Simulation summary

According to ωB97X-D3(BJ), gaseous Ru(allyl)I(CO)2⁺ (doublet, cation of: (allyl)dicarbonyliodoruthenium) has a smallest C-Ru-allyl angle of 99 degrees, a largest C-Ru-allyl angle of 125 degrees and a I-Ru-allyl angle of 130 degrees.
At the r2SCAN level, polar orthorhombic ZrO2 (S.G. 29, Pca21), 4.69% O site vacancies, uncompensated (zero stress, Zr32O61 supercell, single domain, axis 1 ∥ long axis, axis 3 ∥ P (fluorite reference)) (remark: not checked against measurements) shows a d33 of -4.6 pm/V, a d31 of -2.1 pm/V, a d32 of -2.7 pm/V, a d15 of -3.0 pm/V, a d24 of 8.3 pm/V and a d33,f with in-plane substrate clamping, along c of -6.17 pm/V.